DFT results

Ga3 Ni1 Si2 Y3 (P31m, No. 157), Va(Y)^{×}, relative to the pure elements, supercell of 27 atoms; r2SCAN; defect formation enthalpy ΔH_f 3.16 eV